DFT results

1. interstitial H near the polar-face SiO2/4H-SiC interfaces, model 3, interface 1, 4H-SiC(0001) (Si face) against a-SiO2, site 1.4 Å into the SiO2, nearest neighbours 1 C for charge +1 and 1 C for charge -1: HISS (remark: one site in one model; shallow levels aren't counted; its rebonding leaves an atom further out short of a bond) stable charge state at the VBM of 4H-SiC 1 e, stable charge state for EF at the 4H-SiC conduction band minimum -1 e